Computed values

We ran ensemble Monte Carlo (on r2SCAN's valleys corrected by HSE06) on K4CdAs2 [R-3m] and found that its electron ⟨v⟩ over the first 50 nm travelled at F = 100 kV/cm is 1.63 10⁷ cm/s and its electron drift velocity at 100 kV/cm is 0.62 10⁷ cm/s.
When Cu2CdSiS4 [Pmn21] is calculated with ensemble Monte Carlo (on r2SCAN's valleys corrected by HSE06), the electron ⟨v⟩ over the first 50 nm travelled at F = 100 kV/cm is 2.30 10⁷ cm/s and the electron drift velocity at 100 kV/cm is 1.24 10⁷ cm/s.
We ran ensemble Monte Carlo (on r2SCAN's valleys corrected by HSE06) on AgMgGaSe3 [Cm] and found that its electron ⟨v⟩ over the first 50 nm travelled at F = 100 kV/cm is 3.29 10⁷ cm/s and its electron drift velocity at 100 kV/cm is 1.29 10⁷ cm/s.
When Y2MgTe4 [Fd-3m] (bands: hse06, direction: fastest, kelvin: 300, field: 100, length: 50, mass: 0.5) is calculated with ensemble Monte Carlo (on r2SCAN's valleys corrected by HSE06, with an input set by hand) (remark: with an input chosen by hand), the electron ⟨v⟩ over the first 50 nm travelled at F = 100 kV/cm is 0.55 10⁷ cm/s and the electron drift mobility in the field direction from Monte Carlo simulation is 66 cm² V⁻¹ s⁻¹.
When Ag2BeSiSe4 [I-4] (bands: hse06, direction: fastest, kelvin: 300, field: 100, length: 50, mass: 0.27, screening: 0.045) is calculated with ensemble Monte Carlo (on r2SCAN's valleys corrected by HSE06, with an input set by hand) (remark: with an input chosen by hand), the electron ⟨v⟩ over the first 50 nm travelled at F = 100 kV/cm is 1.60 10⁷ cm/s and the electron drift mobility in the field direction from Monte Carlo simulation is 310 cm² V⁻¹ s⁻¹.
We ran ensemble Monte Carlo (on r2SCAN's valleys corrected by HSE06) on K2MgTe2 [Ibam] and found that its electron ⟨v⟩ over the first 50 nm travelled at F = 100 kV/cm is 1.10 10⁷ cm/s and its electron drift velocity at 100 kV/cm is 0.84 10⁷ cm/s.
When CuPt-ordered In0.5Ga0.5P is calculated with ensemble Monte Carlo (on r2SCAN's valleys corrected by HSE06), the electron ⟨v⟩ over the first 50 nm travelled at F = 100 kV/cm is 4.12 10⁷ cm/s and the electron drift velocity at 100 kV/cm is 1.11 10⁷ cm/s.
When MgCd2Se3 [Imm2] (bands: hse06, direction: fastest, kelvin: 300, field: 100, length: 50, height: 1.15) is calculated with ensemble Monte Carlo (on r2SCAN's valleys corrected by HSE06, with an input set by hand) (remark: with an input chosen by hand), the electron ⟨v⟩ over the first 50 nm travelled at F = 100 kV/cm is 2.90 10⁷ cm/s and the electron drift mobility in the field direction from Monte Carlo simulation is 570 cm² V⁻¹ s⁻¹.
When ZnAlAsS [R3m] is calculated with ensemble Monte Carlo (on r2SCAN's valleys corrected by HSE06), the electron ⟨v⟩ over the first 50 nm travelled at F = 100 kV/cm is 2.35 10⁷ cm/s and the electron drift velocity at 100 kV/cm is 1.17 10⁷ cm/s.
When ordered AgAlTe1.5Se0.5 [C2] (bands: r2scan, direction: fastest, kelvin: 300, field: 100, length: 50) is calculated with Monte Carlo on r2SCAN's valleys, the electron ⟨v⟩ over the first 50 nm travelled at F = 100 kV/cm is 3.19 10⁷ cm/s and the electron drift mobility in the field direction from Monte Carlo simulation is 1100 cm² V⁻¹ s⁻¹.